formula & space group & case & experiment & method & remark & E_f [eV per atom] \\
\hline
Sn6Pb2TeSe7 & I4/mmm & - & - & r2SCAN & - & -0.43 \\
TaCu6Al5 & Cmmm, #65 & - & - & LDA & doubtful: it includes the strain energy of another functional's geometry & -0.14 \\
Co6BSiGe & P-6, #174 & FM & - & PBEsol & - & -0.30 \\
Sn7Ge4Si & P3m1, #156 & - & - & OFR2 & doubtful: it includes the strain energy of another functional's geometry & 0.09 \\
ordered ZnTe0.375Se0.625 & Cm, #8 & - & - & SOGGA & doubtful: it includes the strain energy of another functional's geometry & -0.39 \\
IrPd2NiSi4 & Pm, #6 & - & - & LAK & doubtful: it includes the strain energy of another functional's geometry & -0.39 \\
Ta2Ru4CoNi & P4/mmm & - & - & PBEsol & - & -0.23 \\
Ni2B & I4/mcm & - & formation enthalpy -63.8 kJ/mol, or -0.22 eV/atom (tetragonal, 298 K) & SCAN & doubtful: it includes the strain energy of another functional's geometry & -0.29 \\